Calculated properties

Q: What does DD-PBE0 give for interstitial H at the Σ3 (111)[1-10] symmetric tilt grain boundary in diamond-cubic Si (charge -1, one solute atom per 1.16 nm²) (remark: not checked against measurements; no finite-size charge correction)?
A: The segregation energy from an interstitial site in bulk Si (negative if bound) (most stable site) is -0.17 eV.